| Compound | Space group | Method | Density of states within about 0.2 eV of the Fermi level [states/eV per atom] | Shear modulus (Hill average) [GPa] | Young's modulus (Hill average) [GPa] | Elastic constant C11 [GPa] | Elastic constant C12 [GPa] | Elastic constant C44 [GPa] |
|---|---|---|---|---|---|---|---|---|
| NiOSr₃ | No. 221 | PBEsol | 0.545 | 25.36 | 64.17 | 83.19 | 26.65 | 23.59 |